Calculated properties

[r2SCAN+rVV10] O-deficient, Be-doped monoclinic HfO₂ (P21/c), 3.12% of cation sites holding Be and 1.56% of O sites empty for charge neutrality, epitaxially strained to the (111) plane of the polar phase at -2% biaxial strain, in its own lowest-energy orientation, single Hf₃₁BeO₆₃ SQS (remark: the monoclinic phase is strongly distorted): Born effective charge Z* of Be (average) = 1.99 e, Born effective charge Z* of Hf (average) = 5.14 e, Born effective charge Z* of O (average) = -2.56 e